Simulation summary

methylated a-SiO2 representing SiOCH, with surface densities of 2.8 nm⁻² for Si-CH3 and 1.4 nm⁻² for OH, reaction O-H* + AlH3(NMe3) → O-AlH2(NMe3)* + H2 (AlH3(NMe3) = trihydrido(trimethylamine)aluminium), 1.45 nm² cell by optB88-vdW//r2SCAN+rVV10 (remark: r2SCAN+rVV10 missed its lab check on barriers; one patch of a glass that a learned potential made; the slab may have a lower form) → E_a from the adsorbed state 0.56 eV, E_TS relative to the separated reactants -0.39 eV